Computed values

Within r2SCAN shifted to the HSE06 gap, K3LuF6 (C2/m) is found to have a long-wavelength index of refraction of 1.39, an electronic dielectric constant of 1.93, a n(589 nm) of 1.39, a zero-frequency electronic birefringence Δn(0) of 0.004, an optical anisotropy Δn (589 nm) of 0.004 and an Abbe coefficient of 110. Measurements on K3LuF6 (phase not stated) find a refractive index of 1.466 (at 589 nm, least principal value, Np' of crystal grains, may not be principal index).
AgScCr2O8·2H2O (No. 2) was studied in r2SCAN shifted to the HSE06 gap, where its long-wavelength index of refraction equals 2.10, its electronic dielectric constant equals 4.41, its n(589 nm) equals 2.22, its zero-frequency electronic birefringence Δn(0) equals 0.072, its optical anisotropy Δn (589 nm) equals 0.126 and its Abbe coefficient equals 9.5.
Within r2SCAN+U+rVV10 shifted to the HSE06 gap, cesium neptunium vanadium chloride (CsNpVCl6) (No. 149) is found to have a long-wavelength index of refraction of 1.64, an electronic dielectric constant of 2.70, a n(589 nm) of 1.67, a zero-frequency electronic birefringence Δn(0) of 0.039, an optical anisotropy Δn (589 nm) of 0.046 and an Abbe coefficient of 40.
Within r2SCAN+U shifted to the HSE06 gap, Ba5Ho8Mn4O21 (I4/m) is found to have a long-wavelength index of refraction of 2.00, an electronic dielectric constant of 3.99, a n(589 nm) of 2.04, a zero-frequency electronic birefringence Δn(0) of 0.024, an optical anisotropy Δn (589 nm) of 0.028 and an Abbe coefficient of 35.
Within r2SCAN+rVV10 shifted to the HSE06 gap, NiFr2Po2 (No. 71) is found to have a long-wavelength index of refraction of 2.73, an electronic dielectric constant of 7.45, a n(589 nm) of 4.32, a zero-frequency electronic birefringence Δn(0) of 0.786, an optical anisotropy Δn (589 nm) of 3.709 and a direct-transition absorption onset at α = 1 × 10⁴ cm⁻¹ of 1.65 eV.
monoclinic palladium diselenide was studied in r2SCAN shifted to the HSE06 gap, where its long-wavelength index of refraction equals 4.64, its electronic dielectric constant equals 21.5, its n(589 nm) equals 5.19, its zero-frequency electronic birefringence Δn(0) equals 0.590, its optical anisotropy Δn (589 nm) equals 1.475 and its direct-transition absorption onset at α = 1 × 10⁴ cm⁻¹ equals 0.76 eV.
Within r2SCAN shifted to the HSE06 gap+SOC, rubidium sodium iodide (Rb2NaI3) (No. 71) is found to have a long-wavelength index of refraction of 1.74, an electronic dielectric constant of 3.04, a n(589 nm) of 1.79, a zero-frequency electronic birefringence Δn(0) of 0.006, an optical anisotropy Δn (589 nm) of 0.007 and an Abbe coefficient of 25.
Within r2SCAN shifted to the HSE06 gap, MnCu2SiSe4 (No. 31) is found to have a long-wavelength index of refraction of 2.67, an electronic dielectric constant of 7.14, a n(589 nm) of 3.00, a zero-frequency electronic birefringence Δn(0) of 0.085, an optical anisotropy Δn (589 nm) of 0.079 and a direct-transition absorption onset at α = 1 × 10⁴ cm⁻¹ of 2.22 eV.